Simulation summary

compound  space group  theory  remark  result
La3Ga2AlCr2O12  P1  Boltzmann equation in r2SCAN  without scattering by spins  ratio of the best direction's lattice thermal conductivity to the worst's at 300 K by the Boltzmann equation in r2SCAN 1.21; lattice thermal conductivity in r2SCAN at 300 K in the worst direction 3.50 W/(m K); mean lattice thermal conductivity at 300 K by the Boltzmann equation in r2SCAN 3.89 W/(m K)
In4TeSe2  Pnnm  Boltzmann equation in r2SCAN+rVV10  without scattering by electrons  ratio of the best direction's lattice thermal conductivity to the worst's at 300 K by the Boltzmann equation in r2SCAN 2.44; lattice thermal conductivity in its worst direction at 300 K by the Boltzmann equation in r2SCAN 0.44 W/(m K); mean lattice thermal conductivity at 300 K by the Boltzmann equation in r2SCAN 0.70 W/(m K)
monoclinic Ba₂SiSb₄  C2/m, No. 12  Boltzmann equation in r2SCAN  without scattering by electrons  ratio of the best direction's lattice thermal conductivity to the worst's at 300 K by the Boltzmann equation in r2SCAN 2.14; lattice thermal conductivity in its worst direction at 300 K by the Boltzmann equation in r2SCAN 0.72 W/(m K); mean lattice thermal conductivity at 300 K by the Boltzmann equation in r2SCAN 1.11 W/(m K)
monoclinic Cu₂ZnSnTe₂Se₂  C2, No. 5  Boltzmann equation in r2SCAN+rVV10  without scattering by electrons  ratio of the best direction's lattice thermal conductivity to the worst's at 300 K by the Boltzmann equation in r2SCAN 1.11; lattice thermal conductivity in its worst direction at 300 K by the Boltzmann equation in r2SCAN 6.50 W/(m K); mean lattice thermal conductivity at 300 K by the Boltzmann equation in r2SCAN 6.95 W/(m K)